Calculated properties

formula; case; theory; remark; result
2H-aluminum nitride; B atom occupying an Al lattice site complexed with a vacancy on the N sublattice, Cs geometry, charge q = 0; DFT-r2SCAN; -; "⟨d(B–N)⟩ over 3 N neighbors of the defect B 1.628 Å; net μ_spin 1 μ_B"
hexagonal gallium(III) nitride; B atom occupying a Ga lattice site complexed with a vacancy on the Ga sublattice, defect charge 0, C1 point symmetry; PBEsol at r2SCAN's lattice; the ground state's spin is unsure; ⟨d(B–N)⟩ over 3 N neighbors of the defect B 1.629 Å